{"formula": "V₂TiO₄", "sg": "No. 227", "xc": "r2SCAN+U", "formation energy [eV/atom]": -2.69}
{"formula": "Pb2O(SO4)", "sg": "C2/m", "xc": "HSE06 hybrid DFT", "formation energy [eV/atom]": -1.41, "expt.": "formation enthalpy = -280 kcal/mol (lanarkite)"}
{"formula": "Nb₈Cu₂O₂₁", "sg": "No. 12", "xc": "r2SCAN meta-GGA", "formation energy [eV/atom]": -2.65}
{"formula": "Au2Ga3", "sg": "P-3m1", "xc": "r2SCAN+rVV10", "formation energy [eV/atom]": -0.12}
{"formula": "Ni₂ErGe₂", "sg": "No. 139", "xc": "r2SCAN meta-GGA", "formation energy [eV/atom]": -0.71}
{"formula": "Sc2Ir6B", "sg": "Fm-3m", "xc": "DFT (PBEsol)", "formation energy [eV/atom]": -0.75}
{"formula": "Mg3HgTe4", "sg": "P-43m", "xc": "r2SCAN+rVV10", "formation energy [eV/atom]": -0.80}
{"formula": "ZnBa₄O", "sg": "No. 63", "xc": "r2SCAN meta-GGA", "formation energy [eV/atom]": -0.96}